Simulation summary

## AgCrHfS4 (space group P2/m)
DFT-r2SCAN results
largest spin magnetic moment in an atom-centered sphere: 2.76 μB

## WBr2Cl2 (space group C2/m)
r2SCAN+U+rVV10 results
largest spin magnetic moment in an atom-centered sphere: 1.21 μB

## FeZr2Ge2 (space group P4/mbm)
DFT-r2SCAN results
largest spin magnetic moment in an atom-centered sphere: 2.74 μB
average spin splitting in the highest 1 eV of occupied states: 0.045 eV
mean spin splitting ⟨ΔEs⟩ of the empty bands (lowest 1 eV): 0.063 eV
largest transport spin polarization: 0.0 %
energy change from the most favourable altermagnetic order to the most favourable competing order: 34 meV per magnetic atom

## Ga5Co6Fe (space group Cmmm)
DFT-r2SCAN results
largest spin magnetic moment in an atom-centered sphere: 3.06 μB

## VZr2Se4 (space group C2/m)
DFT-r2SCAN results
largest spin magnetic moment in an atom-centered sphere: 2.20 μB

## Cu4Gd4K2S9 (space group C2/m)
DFT-r2SCAN results
largest spin magnetic moment in an atom-centered sphere: 6.95 μB

## WCr5Ir6 (space group P2/m)
DFT-r2SCAN results
largest spin magnetic moment in an atom-centered sphere: 2.73 μB

## ULi5O5 (space group C2/m)
r2SCAN+U results
largest spin magnetic moment in an atom-centered sphere: 0.87 μB